First-principles data

Calculations on a neutral missing gold atom (v$_{Au}$) (site 2 of 5) in Au$_{12}$CuIn$_{3}$ [No. 123] (32-atom supercell, referenced to the pure elements) with HSE (remark: doubtful: it includes the strain energy of another functional's geometry) yield a formation energy of 0.32 eV.

With GGA-PBEsol, we obtain for RbSrSb [P4/nmm] a lowest optical phonon at the zone centre (negative if imaginary) of 30.10 cm⁻¹.

With r²SCAN, we obtain for a (001) surface slab of Fe$_{2}$Ir$_{5}$Ni$_{2}$ (≈11-Å-thick layer with the outermost Fe substituted by Cu, indices in the ordered crystal's lattice basis) a net magnetic moment of 0.42 μB per atom.

Calculations on a neutral Al vacancy (next to 6 Al, 4 Ir and 4 Pt) in Ir2PtNiAl4 [P4mm] (32-atom cell, from the pure elements) with r²SCAN+rVV10 yield a formation energy of 2.10 eV.

Calculations on MgZr3 [R-3m] with optPBE-vdW yield a density of states within about 0.2 eV of the Fermi level of 1.193 states/eV per atom and a mean Fermi velocity of 3.510 10⁵ m/s.

Calculations on Co7PdNi2 [P3m1] with SevenNet-0 (machine-learned potential) yield a formation energy of 0.05 eV per atom.

Calculations on ScInGaCrO$_{6}$ [No. 146] with GGA-PBEsol yield a bulk modulus of 198 GPa.

Calculations on zirconium incorporated on the niobium sublattice (Zr$_{Nb}$) (site 3 of 3) in CaNb$_{3}$O$_{8}$ [No. 1] (substitution level 1/9) with PET-OMat-S (machine-learned potential) yield a substitution energy of -3.26 eV.

Calculations on La$_{8}$SbAs$_{4}$S$_{3}$ [No. 166] with MACE-MPA-0 (machine-learned potential) yield an elastic Debye temperature of 277.2 K.

Calculations on zirconium incorporated on the titanium sublattice (Zr$_{Ti}$) in TiNb$_{2}$Ga$_{2}$ [No. 127] (substitution level 1/6) with r²SCAN yield a density of states within about 0.4 eV of the Fermi level of 0.703 states/eV per atom.

Calculations on a (001) surface slab of KHgSe (≈7-Å-thick layer with the outermost K substituted by Cs, indices in the ordered crystal's lattice basis) with GGA-PBEsol yield an electron affinity of 1.47 eV.

With HSE, we obtain for Zr$_{4}$NbPd$_{3}$(110) [No. 123] (thickness t = 9.6 Å) (remark: doubtful: it includes the strain energy of another functional's geometry) a surface energy of 1.64 J/m².

With TPSS, we obtain for a sheet of CrI3 an electron affinity of 4.52 eV.

With HSE, we obtain for Sc$_{4}$As$_{3}$Te [No. 194] a density of states within about 0.4 eV of the Fermi level of 0.249 states/eV per atom, a shear modulus (Hill average) of 57.60 GPa, a Young's modulus (Hill average) of 141.5 GPa, an elastic constant C11 of 157.1 GPa, an elastic constant C12 of 48.89 GPa and an elastic constant C13 of 56.62 GPa.

With LDA, we obtain for a neutral missing selenium atom (v$_{Se}$) (6-fold site) in KCu$_{3}$Se$_{2}$ [No. 12] (36-atom supercell, referenced to the pure elements) (remark: doubtful: it includes the strain energy of another functional's geometry) a formation energy of 2.35 eV.

With r²SCAN, we obtain for Ni$_{5}$AlAs [No. 123] a lattice constant a of 3.616 Å and a lattice constant c of 6.341 Å.